Crystal	Space group	System	Method	Remark	Result
Ti3MoIr2	Cmmm, no. 65	-	LDA	-	density of states within about 0.2 eV of the Fermi energy 0.440 states/eV per atom
Ti3MoNi2	P4/mmm, no. 123	-	HSE	-	volume 14.2 A^3/atom
ZrAuAl	F-43m	-	WC	-	calculated min. direct gap 0.455 eV
Hg3Ga3Sb2AsTe3	Cm, no. 8	-	r2SCAN+SOC	doubtful: it includes the strain energy of another functional's geometry	enthalpy of mixing ΔH_mix from the R3m end members HgGaSbTe and HgGaAsTe -1.284 meV atom⁻¹
YAg3P	P4mm, no. 99	-	GGA-PBEsol	-	basal-plane ρλ 15.39 10⁻¹⁶ Ω m²; out-of-plane (c-axis) ρλ product 17.71 10⁻¹⁶ Ω m²; Poisson's ratio (Hill) 0.345; aggregate compressional wave velocity V_P 4.317 km/s; transverse elastic wave velocity in the polycrystal 2.100 km/s; Debye temperature from elastic constants 263.6 K
KGaO2	P63/mmc	-	SCAN+rVV10	-	electron effective mass 0.34 m_e
Mg6SeS5	P-62m, no. 189	-	LDA	doubtful: it includes the strain energy of another functional's geometry	enthalpy of mixing ΔH_mix from the P63/mmc end members MgSe and MgS 6.810 meV atom⁻¹
SrPdNiZn	R3m, no. 160	-	MACE-MPA-0 (machine-learned potential)	-	lowest optical-branch frequency at the BZ center (negative for an imaginary mode) 54.83 1/cm
FeTiF6	P-1, no. 2	same cell size and shape as MnTiF6	HSE	doubtful	calculated electronic band gap 1.57 eV
KP3	I4/mcm, no. 140	-	LDA	-	volume 26.9 A^3/atom
YLu3O8	Cm, no. 8	-	GGA-PBEsol	-	bulk modulus B_0 167 GPa
K2TeBr4I2	I4/mmm, no. 139	-	HSE	-	formation enthalpy -1.03 eV/atom